MACE-MPA-0 (machine-learned potential) gives TaNbC<sub>2</sub> (P-6m2) a formation energy per atom of -0.44 eV atom⁻¹. DFT-PBEsol gives Cu2HgI4 (P-42m) a formation energy per atom of -0.39 eV atom⁻¹. DFT-PBE predicts that InGaAlP3 (C2221) (remark: doubtful: it includes the strain energy of another functional's geometry) has a formation energy per atom of -0.44 eV atom⁻¹. PBE+D3(BJ) predicts that Rb<sub>2</sub>CdCl<sub>4</sub> (rubidium tetrachlorocadmate) (I4/mmm) (remark: doubtful: it includes the strain energy of another functional's geometry) has a formation energy per atom of -1.73 eV atom⁻¹. DFT-PBEsol predicts that trirutile magnesium tantalate has a formation energy per atom of -2.96 eV atom⁻¹. DFT-PBEsol gives In<sub>3</sub>AlS<sub>6</sub> (R3) a formation energy per atom of -0.69 eV atom⁻¹. DFT-r2SCAN gives Sn<sub>2</sub>GeSiO<sub>8</sub> (C2) a formation energy per atom of -1.90 eV atom⁻¹. DFT-PBEsol predicts that Sn<sub>3</sub>GeSi<sub>4</sub>C<sub>8</sub> (R3m) has a formation energy per atom of 0.32 eV atom⁻¹.